Computed values

Within r2SCAN+SOC, trigonal BaPtV$_{2}$O$_{8}$ in P$\bar{3}$ is found to have a spin-orbit-induced spin splitting in the valence band of 0.00 meV, a coefficient α of the SOC-induced valence-band spin splitting of 0.00 eV Å, an energy separation of the spin-split conduction bands of 0.00 meV and a conduction-band spin-splitting coefficient α of 0.00 eV Å.
Within DFT-r2SCAN, orthorhombic Li$_{6}$AuCd$_{5}$ in Immm is found to have an interband part of Im ε(ω) at a photon energy of 3 eV of 3.5 and an interband part of Im ε(ω) at a photon energy of 5 eV of 1.4.